Simulation summary

Task: estimate the HSE03 result for the (110) facet of intermetallic Ir4Ni5 (I4/mmm) (22.0 Å thin film).
Answer: vacuum work function 5.2 eV

Q: What does hybrid DFT (HSE06) give for the (100) facet of BaFeRhP2 (barium iron rhodium phosphide) (I-4m2) (3.8 Å thin film) (remark: doubtful)?
A: The vacuum work function is 4.3 eV.

Task: estimate the hybrid DFT (HSE06) result for the (101) facet of intermetallic V5Cr4Zn (P4/mmm) (5.7 Å thin film).
Answer: vacuum work function 3.8 eV

Task: estimate the DFT (r2SCAN) result for the (110) surface of Sc5Ir4In (P4/mmm) (4.4 Å film).
Answer: vacuum work function 3.7 eV

Task: estimate the DFT (r2SCAN) result for the (010) surface of Sc5SeS5 (P-1) (10.9 Å film).
Answer: vacuum work function 3.4 eV

Task: estimate the DFT-LDA result for a thin (0001)-oriented layer of intermetallic Zr3In (approx. thickness 10 Å, Pb instead of the outermost In).
Answer: vacuum work function 4.4 eV

Task: estimate the hybrid DFT (HSE06) result for the (100) surface of CdCoOS (P4/nmm) (11.2 Å film) (remark: doubtful: the run may have ended in a false, metastable or unconverged electronic or spin state).
Answer: vacuum work function 4.4 eV

Task: estimate the hybrid DFT (HSE06) result for the (100) facet of intermetallic Ta6CrRu (I4/mmm) (6.7 Å thin film).
Answer: vacuum work function 4.7 eV

Task: estimate the DFT (r2SCAN) result for the (101) facet of intermetallic TaNb2W3 (P4/mmm) (12.2 Å thin film).
Answer: vacuum work function 3.8 eV

Q: What does DFT (r2SCAN) give for the (100) facet of intermetallic AgAl3 (P4/nmm) (7.2 Å thin film)?
A: The vacuum work function is 4.1 eV.

Task: estimate the r2SCAN+D3(BJ)-ATM result for the (110) facet of intermetallic Ca5Pd4Ag (P4/mmm) (9.9 Å thin film).
Answer: vacuum work function 3.0 eV

Q: What does HISS give for a (0001) film of TiZn3 (about 8 Å thick, with Ag for the outermost Zn)?
A: The vacuum work function is 4.7 eV.